DFT results

* Pd8Ga2Ge (C2/m): DFT-r2SCAN resistivity times mean free path along worst axis 20.5 ×10⁻¹⁶ Ω m²
* NaTl₃Pa₂S₆ (C2/m): r2SCAN+rVV10 volume 26.3 Å³/atom